Simulation summary

LiMg3IrPtGa2 [P-3m1], (0001) surface, slab: large
functional: RPBE
H adsorption energy (RPBE): -0.18 eV
CH3 adsorption energy using the revised PBE functional of Hammer, Hansen and Nørskov: 1.11 eV
E_ads(H) − E_ads(CH3) (RPBE): -1.29 eV

Y3Cu6Sn5 [Immm], (011) surface
functional: RPBE
H adsorption energy (RPBE): -0.37 eV
CO adsorption energy using the revised PBE functional of Hammer, Hansen and Nørskov: -0.77 eV
E_ads(H) − E_ads(CO) (RPBE): 0.40 eV

WEu4O7(001) [P21]
functional: RPBE
H adsorption energy (RPBE): 0.48 eV

Al7Pd16Zr6(110) [Fm-3m]
functional: RPBE
H adsorption energy (RPBE): -0.76 eV